Computed values

## orthorhombic ZrHfSi₂ in Pmn2₁, no. 31
DFT (r2SCAN) results
E_f: -0.92 eV/atom

## tetragonal Ti₂CdAu in P4mm, no. 99, m/n superlattice, m = 1, n = 1
DFT (LDA) results
remark: doubtful: it includes the strain energy of another functional's geometry
E_f: -0.27 eV/atom

## WSiO4 in I41md
DFT (r2SCAN) results
E_f: -2.29 eV/atom

## tetragonal La₂AgAuIn₆ in P4mm, no. 99, m/n superlattice, m = 2, n = 2
DFT (r2SCAN) results
E_f: -0.55 eV/atom

## triclinic Pt₃PdCoNiSi₃Ge₃ in P1, no. 1, m/n superlattice, m = 2, n = 2
DFT (r2SCAN) results
E_f: -0.37 eV/atom

## orthorhombic CsLaCdS₃ in Cmcm, no. 63
PET-OMat-S (machine-learned potential) results
E_f: -1.49 eV/atom

## hexagonal SrLiP in P6̄m2, no. 187
hybrid DFT (HSE06) results
E_f: -1.01 eV/atom

## cubic LaCd₃ in Fm3̄m, no. 225
hybrid DFT (HSE06) results
E_f: -0.38 eV/atom

## cubic Pt₆SnPb in Fm3̄m, no. 225, m/n superlattice, m = 1, n = 1
DFT (r2SCAN) results
E_f: -0.25 eV/atom

## tetragonal VCoSi₂ in P4/nmm, no. 129
DFT (PBEsol) results
E_f: -0.52 eV/atom

## CoPt2Al2 in Imm2
DFT (r2SCAN) results
E_f: -0.50 eV/atom

## trigonal Ru₆Co₄CuNi in P3m1, no. 156, m/n superlattice, m = 1, n = 1
hybrid DFT (HSE06) results
remark: doubtful: it includes the strain energy of another functional's geometry
E_f: 0.06 eV/atom

## orthorhombic AgSb in Pmma, no. 51
rSCAN results
remark: doubtful: it includes the strain energy of another functional's geometry
E_f: 0.11 eV/atom

## ScSF in P4/nmm
hybrid DFT (HSE06) results
E_f: -2.92 eV/atom

## tetragonal Fe₃CoAl₄ in P4/mmm, no. 123
DFT (PBEsol) results
E_f: -0.43 eV/atom

## orthorhombic LiNaTa₂Se₆ in Amm2, no. 38
PET-OMat-S (machine-learned potential) results
remark: doubtful: it relaxed to a cell whose proportions differ from the given one's by over 8%
E_f: -0.71 eV/atom

## LuGe in Cmcm
DFT (r2SCAN) results
E_f: -0.89 eV/atom

## trigonal Sr₂MnZnO₂SeS in P3m1, no. 156, m/n superlattice, m = 1, n = 1
rSCAN results
remark: doubtful: it includes the strain energy of another functional's geometry
E_f: -2.06 eV/atom

## monoclinic TaNbGaC in Pm, no. 6, m/n superlattice, m = 1, n = 1
PET-MAD-S 1.6 (machine-learned potential) results
E_f: -0.61 eV/atom

## orthorhombic RuBC in Pmm2, no. 25, m/n superlattice, m = 1, n = 1
DFT (r2SCAN) results
E_f: 0.36 eV/atom

## hexagonal delafossite ScCuO₂
DFT (PBEsol) results
E_f: -2.44 eV/atom

## orthorhombic AuF₂ in Immm, no. 71
r²SCAN+D3(BJ) results
E_f: -0.89 eV/atom

## VMnCr in Cmmm, 1 + 1 superlattice
TM results
remark: doubtful: it includes the strain energy of another functional's geometry
E_f: -0.11 eV/atom

## tetragonal LaCoSi₃ in I4mm, no. 107
DFT (r2SCAN) results
E_f: -0.63 eV/atom

## Ca4Pt4AlCd in Pmmm, 1 + 1 superlattice
r²SCAN-L results
remark: doubtful: it includes the strain energy of another functional's geometry
E_f: -0.93 eV/atom

## Au3GaTe2Se2 in Fmm2, 1 + 1 superlattice
DFT (r2SCAN) results
E_f: -0.13 eV/atom

## tetragonal Ti₆ZnSn in P4/mmm, no. 123, m/n superlattice, m = 1, n = 1
DFT (PBEsol) results
E_f: -0.23 eV/atom

## MgCu2SnS4 in P-42m
MACE-MPA-0 (machine-learned potential) results
E_f: -0.60 eV/atom

## rhombohedral CuSiAsTe in R3m, no. 160
DFT (r2SCAN) results
E_f: -0.03 eV/atom

## monoclinic HfTiAg₂ in P2₁/m, no. 11, m/n superlattice, m = 4, n = 4
DFT (LDA) results
remark: doubtful: it includes the strain energy of another functional's geometry
E_f: -0.10 eV/atom

## monoclinic Sc₂SeSF₂ in P2₁/m, no. 11, m/n superlattice, m = 2, n = 2
PET-MAD-S 1.6 (machine-learned potential) results
E_f: -2.95 eV/atom

## tetragonal SrPtSi₂Ge in I4mm, no. 107
DFT (PBEsol) results
E_f: -0.71 eV/atom